First-principles data

At the PBE0-D3(BJ)/SMD//B3LYP-D4 level, the aqueous cleavage of the Si-O bond of Si(OH)3-OAs(OH)2 (a cluster model of arsenic-doped oxide) by HO2⁻ (keeping its O-O bond) (explicit solvation by 3 further H2O, 1 mol dm⁻³ etchant, by an associative mechanism) (remark: this method missed its lab check) shows a Δ‡G at 25 °C (greatest increase from the reactants or any preceding local minimum) of 51.7 kJ mol⁻¹ and a log10 of the Eyring rate constant per bond (s⁻¹) at 25 °C and 1 M etchant of 3.7. According to ωB97M-V/C-PCM//B3LYP-D4, the wet-etch step in which water, helped by H₃PO₄, breaks the Si-Si bond of SiH(OH)-Si on an edge of a ten-atom silicon cluster terminated by H (cluster model of the (100) Si face) (with 3 extra explicit water molecules and 1 M etchant, via a direct route with no adduct, other than the lowest route identified) (remark: this method missed its lab check) has a Δ‡G at 25 °C (greatest increase from the reactants or any preceding local minimum) of 112.0 kJ mol⁻¹.